Simulation summary

crystal; space group; functional; result
C5 Nb2 Sc5; C2/m; r2SCAN; "electrons per atom (filled shells, Sc 3d) 1.8; electrons per atom (filled shells, Nb 4d) 4.0; electrons per atom (filled shells, C 2p) 3.4; band centre from the Fermi level (filled shells, C 2p) -2.88 eV"
Au5 Bi1 Pd6; Immm; r2SCAN; "electrons per atom (filled shells, Pd 4d) 9.4; band centre from the Fermi level (filled shells, Pd 4d) -2.39 eV; electrons per atom (filled shells, Au 5d) 9.7; band centre from the Fermi level (filled shells, Au 5d) -4.00 eV; electrons per atom (filled shells, Bi 6s) 1.7; band centre from the Fermi level (filled shells, Bi 6s) -11.47 eV"
Ba2 Cr1 Lu1 O6; Fm3̄m; r2SCAN+U; "electrons per atom (filled shells, Ba 5p) 5.9; band centre from the valence band top (filled shells, Ba 5p) -10.80 eV; electrons per atom (filled shells, Lu 5d) 1.4; band centre from the valence band top (filled shells, Lu 5d) -2.97 eV; electrons per atom (filled shells, Lu 4f) 14; band centre from the valence band top (filled shells, Lu 4f) -2.21 eV"
PbLu2S4; Pnma; r2SCAN; "electrons per atom (filled shells, S 3p) 4.7; band centre from the valence band top (filled shells, S 3p) -1.93 eV"
Ge1 Sc6 Se5; C2/m; r2SCAN; "electrons per atom (filled shells, Se 4p) 4.8; band centre from the Fermi level (filled shells, Se 4p) -5.09 eV"
Hf3IrAl3Ge2; P-62m; r2SCAN; "electrons per atom (filled shells, Hf 5d) 3.1; band centre from the Fermi level (filled shells, Hf 5d) -2.95 eV; electrons per atom (filled shells, Ir 5d) 8.1; band centre from the Fermi level (filled shells, Ir 5d) -4.01 eV; electrons per atom (filled shells, Al 3p) 2.2; band centre from the Fermi level (filled shells, Al 3p) -4.62 eV"
Au2 Ba5 Sn1; I4/mcm; r2SCAN; "electrons per atom (filled shells, Sn 5p) 4.3; band centre from the Fermi level (filled shells, Sn 5p) -1.25 eV"
Ba1 Bi4 Rh6; P6̄m2; r2SCAN; "electrons per atom (filled shells, Bi 6p) 3.2; band centre from the Fermi level (filled shells, Bi 6p) -3.99 eV"